Calculated properties

HfMo2TiO8 (space group P2/m), +1.5% uniaxial strain along [001] | r²SCAN | average volume per atom 12 Å³ per atom
Bi2FeAlO6 (space group #146), (0001) in-plane biaxial strain of +3%, no out-of-plane cell relaxation | mBJ (remark: not the ground state) | largest on-site spin moment 4.120 μ_B
Mo2Re2S5Se3 (space group #6), uniaxial [010] strain of +1.6% | PBE+D3(BJ) | calculated band gap 0.0 eV
In2NSb (space group #160), uniaxial [11-20] strain of +1.5% | PET-OMat-S (machine-learned potential) | energy relative to the unstrained structure 0.301 meV per atom | σ (uniaxial, tension positive) 0.272 GPa